DFT results

Calculations on an ordered monolayer of the carboxylic acid C11H5F17O2 (R-COOH → RCOO* + H*, R = 1H,1H,2H,2H-perfluorodecyl, H* on a surface anion) on pristine (10-10) surface of wurtzite ZnO (grafting density 1.99 molecules/nm², 1 per simulation cell) with optB88-vdW on rev-vdW-DF2 geometries (remark: this kind of calculation missed its lab check; such changes were mostly too negative) yield a Φ_coated − Φ_uncoated (step in E_vac at zero band bending) of -0.35 eV.
With ωB97X-D3(BJ), we obtain for the gas-phase oxidative addition of HI to the acetylacetonate complex Rh(C2H4)2(acac), yielding the iodine-bearing product RhH(C2H4)2(acac)I (acac: acetylacetonate) (remark: a species has a lower, rearranged form) a distance in the product between the formerly bonded I and H atoms of 2.81 Å, a Mayer bond order of the broken I-H bond in the product of 0.02, a r(Rh–I) for the bond formed in the product of 2.60 Å, a BO_Mayer(Rh–I) of the new bond in the product of 0.98, a r(Rh–H) for the bond formed in the product of 1.50 Å and a BO_Mayer(Rh–H) of the new bond in the product of 0.86.